Computed values

## the reaction SiH3SiH2SiH2* → SiH3SiH2* + SiH2* on Si-terminated tetragonal WSi2(112)
rev-vdW-DF2 results
remark: not checked against measurements
energy change of the surface reaction, each species adsorbed on its own: -0.56 eV